Compound, Space group, Case, Method, Result
ZrHf4N5, Immm, -, r2SCAN, maximum distance from Hf to its first-shell neighbors 2.270 angstrom
BaTeSe, Fmmm, (010) in-plane biaxial strain of -1%, HSE06@PBE, calculated band-gap energy 1.17 eV
Sc3GaN4, Pm-3m, -, PET-OMAD-S (machine-learned potential), bulk modulus B 195 GPa
DyNiPb4, Cmcm, -, PBE, formation energy from the elements -0.08 eV per atom